At the HSE06 level, a Fᵢ center in α-quartz silica (μ_tot(q = +1) = 0 μB, μ_tot(q = 0) = 1 μB, q = +1 in a metastable atomic configuration) (remark: the same atoms are lower as another defect; from an extrapolated curve; such values missed their lab check) shows a reorganization energy in charge state +1, from the optimized geometry of charge state 0 of 3.61 eV.
According to HSE06, a Wᵢ center in sapphire (alumina) (total spin moment of 0 μB in the +4 charge state and 1 μB in the +3 charge state) (remark: the same atoms are lower as another defect; one charge is never the lowest (negative U); the spin is unsure; it has rearranged away from the named sites; such values missed their lab check) has a reorganization energy in charge state +4, from the optimized geometry of charge state +3 of 1.17 eV, a Huang–Rhys factor in charge state +4, starting from the geometry of charge state +3 of 21, an effective phonon energy ħΩ in charge state +4, along the +4/+3 configuration coordinate of 44 meV, a reorganization energy in charge state +3, from the optimized geometry of charge state +4 of 1.17 eV, a Huang–Rhys factor in charge state +3, starting from the geometry of charge state +4 of 21 and an effective phonon energy ħΩ in charge state +3, along the +4/+3 configuration coordinate of 44 meV.
At the DD-r2SCAN level, a F_{O} center in ordered Hf₀.₅Zr₀.₅O₂ [Pc] (O site, 1 Hf + 2 Zr neighbours at a mean 2.11 Å, net moment 0 μB at charge +1 and 1 μB at charge 0, metastable form at charge +1) (remark: such values missed their lab check) shows a reorganization energy in charge state +1, from the optimized geometry of charge state 0 of 1.04 eV, a Huang–Rhys factor in charge state +1, starting from the geometry of charge state 0 of 21, an effective phonon energy ħΩ in charge state +1, along the +1/0 configuration coordinate of 43 meV and an effective phonon energy ħΩ in charge state 0, along the +1/0 configuration coordinate of 39 meV.
According to DD-r2SCAN, a Cl dopant on a C site complexed with a vanadium dopant on a Si site in 4H-silicon carbide [P6₃mc] (on the quasi-cubic site of C and the quasi-cubic site of Si, net spin 3 μB at charge +1 and 2 μB at charge 0) (remark: the spin is unsure; such values missed their lab check) has a reorganization energy in charge state +1, from the optimized geometry of charge state 0 of 0.52 eV, a Huang–Rhys factor in charge state +1, starting from the geometry of charge state 0 of 8.8, an effective phonon energy ħΩ in charge state +1, along the +1/0 configuration coordinate of 53 meV, a reorganization energy in charge state 0, from the optimized geometry of charge state +1 of 0.33 eV, a Huang–Rhys factor in charge state 0, starting from the geometry of charge state +1 of 5.4 and an effective phonon energy ħΩ in charge state 0, along the +1/0 configuration coordinate of 52 meV.